Crystal, Case, Functional, Remark, Nuclear quadrupole coupling constant C_Q of ¹⁷O [MHz]
amorphous indium gallium zinc oxide with an atomic ratio of In:Ga:Zn = 3:1:1, "O atom (bonded to 2 In and 1 Ga; 3.55 Å from the defect) at an O vacancy (charge +2; the missing O was bonded to 2 In and 1 Ga; nearest metals Ga at 2.1 Å, In at 2.2 Å, In at 2.3 Å, In at 3.2 Å and Zn at 3.3 Å)", HSE06 on r²SCAN geometries, such values missed their lab check; a learned potential made the glass; includes a lasting rearrangement of the glass, 6.41